| formula | symmetry | case | method | result |
|---|---|---|---|---|
| CaWO4 | I41/a | - | BLYP | calculated band gap E$_{g}$ 4.00 eV |
| orthorhombic calcium zirconium oxide | Pnma, No. 62 | under biaxial strain of +1.6% in the (010) plane | GGA-PBEsol | strain energy per atom 6.747 meV per atom; half-trace of the in-plane stress tensor (compression negative) 5.291 GPa |